Computed values

Within r²SCAN+rVV10 on r²SCAN geometries, one impact of a neutral 25 eV Xe atom on single-layer WSe₂ (normal incidence, impact parameter 0.51 Å to a topmost Se and 1.48 Å to W at 1.7 Å below the top, T = 0 K) (remark: not checked against measurements; one trajectory, not a mean) is found to have a lasting change in total energy on going from the undisturbed target and free incident particle to the relaxed target plus any departed particles at rest of 6.69 eV.

One impact of a neutral 5 eV Cl atom on pristine W(110) (impacting along the normal, in-plane distances 0.87 Å from the uppermost W and 0.84 Å from an W 2.1 Å below the top, at 0 K) was studied in DFT (r2SCAN) (remark: not checked against measurements; a longer run might end differently; one trajectory, not a mean), where its ΔE_final of the relaxed Cl-holding slab and everything that left it, at rest, relative to the untouched slab plus free Cl equals -4.14 eV.

One impact of a neutral 25 eV O atom on structurally reorganized variant of NH₂- and NH-bearing amorphous Si₃N₄ (normal incidence, impact line 1.12 Å from a N atom 4.2 Å below the top and 0.41 Å from a Si atom 5.2 Å below the top, slab at 0 K) was studied in DFT (r2SCAN) (remark: not checked against measurements; one trajectory, not a mean; a learned potential made the glass), where its ΔE_final of the relaxed O-holding slab and everything that left it, at rest, relative to the untouched slab plus free O equals -1.55 eV.

Within PBEsol on r²SCAN geometries, one impact of a neutral 50 eV Ar atom on clean TiN(100) surface (incident at 30° from the normal, on a line that passes 0.06 Å from N at the top and 1.98 Å from Ti 0.2 Å below the top, slab at 0 K) (remark: not checked against measurements; one trajectory, not a mean) is found to have a lasting change in total energy on going from the undisturbed target and free incident particle to the relaxed target plus any departed particles at rest of 4.85 eV.

Within r²SCAN+rVV10 on r²SCAN geometries, one impact of a neutral 25 eV Ar atom on Si₀.₅Ge₀.₅(100)-(2×1):Cl surface with one Cl bonded to each dimer atom (incidence normal to the surface, impact site 0.1 Å from the uppermost Si atom, passing 0.64 Å from Cl sitting 1.9 Å above the top and 0.10 Å from Si sitting at the top, target at 0 K) (remark: not checked against measurements; a longer run might end differently; one trajectory, not a mean) is found to have a lasting change in total energy on going from the undisturbed target and free incident particle to the relaxed target plus any departed particles at rest of 5.03 eV.

Within r²SCAN+rVV10 on r²SCAN geometries, one impact of a neutral 25 eV Kr atom on Si(100)-(2×1):H with one H per dimer Si atom (incidence normal to the surface, impact site 0.1 Å from the uppermost Si atom, passing 0.58 Å from H sitting 1.4 Å above the top and 0.10 Å from Si sitting at the top, target at 0 K) (remark: not checked against measurements; not converged with the k-mesh; one trajectory, not a mean) is found to have a lasting change in total energy on going from the undisturbed target and free incident particle to the relaxed target plus any departed particles at rest of 7.89 eV.

One impact of a neutral 25 eV Ar atom on (101) face of low-cristobalite SiO₂ carrying 4.9 Cl atoms per nm² (θ_i = 0°, b = 1.52 Å from Cl at +1.5 Å and 1.48 Å from Si at −0.5 Å relative to the top, T_slab = 0 K) was studied in PBEsol on r²SCAN geometries (remark: not checked against measurements; one trajectory, not a mean), where its ΔE_final of the relaxed Ar-holding slab and everything that left it, at rest, relative to the untouched slab plus free Ar equals 1.71 eV.

One impact of a neutral 25 eV Ar atom on fluorinated m-HfO₂(-111) slab with F coverage of 18.3 nm⁻² (incident at 75° from the normal, on a line that passes 0.66 Å from F 1.8 Å above the top and 1.29 Å from F 1.0 Å above the top, slab at 0 K) was studied in r²SCAN+rVV10 on r²SCAN geometries (remark: not checked against measurements; one trajectory, not a mean; too near zero to tell its sign), where its lasting change in total energy on going from the undisturbed target and free incident particle to the relaxed target plus any departed particles at rest equals 0.40 eV.

Within RPBE on r²SCAN geometries, one impact of a neutral 15 eV Ar atom on (111) face of copper, initially clean, with 9.1 Cl per nm² added (θ_i = 0°, b = 0.84 Å from Cl at +1.6 Å and 0.17 Å from Cu at −0.4 Å relative to the top, T_slab = 0 K) (remark: not checked against measurements; the adsorbed layer starts crowded, so much of this may come from its strain's release; a longer run might end differently; one trajectory, not a mean) is found to have a lasting change in total energy on going from the undisturbed target and free incident particle to the relaxed target plus any departed particles at rest of -1.81 eV.